compound & space group & case & method & remark & result \\
\hline
Ti3In & Pm-3m & Au substituting for In, 1 in 8 & TM & - & density of states within about 0.4 eV of the Fermi level 1.298 states/eV per atom \\
Mg13Ag2 & P-1 & Au substituting for Ag, 1 in 6 & r2SCAN meta-GGA & - & substitution energy -1.01 eV \\
Ni3AlAg2Cu9 & Cm & - & EAM (force field) & - & volume 12.9 Å³ per atom \\
La₂Cu₂AsP & C2/m & - & vdW-DF-cx & - & density of states within about 0.4 eV of the Fermi level 0.614 states/eV per atom \\
Th₄N₂Bi₂SO & C222 & - & MACE-MPA-0 (machine-learned potential) & - & volume 23.1 Å³ per atom \\
Zn₇SeTe₆ & R3m & neutral Te vacancy (site 1 of 6), periodic cell with 42 atoms & DFT (PBEsol) & - & mean outward shift of the defect site's first shell of neighbours -0.418 Å; largest shift of a host atom 0.874 Å \\
Bi₂OS₂ & Cmme & P substitutional on S (4-fold site), 1 out of 12 & r2SCAN+D3(BJ) & - & substitution energy 2.02 eV \\
Li₂SrAsH & Cmcm & - & r2SCAN meta-GGA & - & elastic Debye temperature 379.7 K \\
Mn₃FePt₂Ni₆ & Pmm2 & neutral antisite Mn on the Ni sublattice (site 3 of 3), pure-element reservoirs, 24-atom supercell & PET-OMat-S (machine-learned potential) & - & defect formation energy 0.52 eV \\
CoPd3 & R-3m & (11-20) surface, 4.0 Å film & GAM & - & work function 4.45 eV \\
CuZnO₂ & P3m1 & Bi substitutional on Cu, with 11.1% bismuth & r2SCAN meta-GGA & - & density of states within about 0.4 eV of the Fermi level 0.630 states/eV per atom \\
Co₂Ag₂CuRu & C2/m & - & r2SCAN+rVV10 & doubtful: it includes the strain energy of another functional's geometry & energy of formation 0.38 eV per atom \\
Hf₂MnIr & Fm3̄m & neutral Mn vacancy, periodic cell with 32 atoms & HISS & - & density of states within about 0.4 eV of the Fermi level 0.163 states/eV per atom \\
Pd₂Te₃Se & P2₁ & neutral Pd vacancy (next to 1 Se and 5 Te), pure-element reservoirs, 24-atom supercell & r2SCAN+rVV10 & doubtful & defect formation energy 0.97 eV \\
Ta₂Nb₂CN (112̄0) surface & P3m1 & thickness t = 7.8 Å & r2SCAN meta-GGA & - & surface energy 3.17 J/m² \\
IrNi4 & - & (100) film, about 8 Å thick ({310} on the underlying cubic axes), with Cu for the outermost Ni & DFT (PBEsol) & - & work function 4.91 eV \\